With r2SCAN+rVV10, we obtain for S2Se2Sn3 (space group C2/m) (remark: without LO-TO splitting) a highest-frequency Γ mode without LO–TO splitting of 285 cm^-1.